Simulation summary

Ca₄MgIn₃ (space group R-3m), Sn at the Mg position (Sn_Mg), 1 in 4
functional: GGA-PBEsol
ΔE_sub: -0.99 eV

ZrS₃ (zirconium trisulfide) (space group P2₁/m), Zn at the S position (Zn_S) (site 2 of 3), 1 in 36
functional: HSE06+D3(BJ)
remark: doubtful: it includes the strain energy of another functional's geometry
ΔE_sub: 1.54 eV